First-principles data

Crystal & Case & Theory & Remark & Isotropic part of the zinc-67 hyperfine coupling [MHz] & ⁶⁷Zn anisotropic hyperfine constant b (A∥ = a + 2b) [MHz] \\
\hline
zinc monoxide (ZnO) & rhenium substituting for zinc, charge +3, spin 1, about C3v symmetry, nucleus: Zn with 4 O at 1.90 to 2.23 Å, 3.11 Å from the atom with the most spin, mean of 3 alike & HSE06 & the isotropic part lacks core polarization & 9.97 & 0.34 \\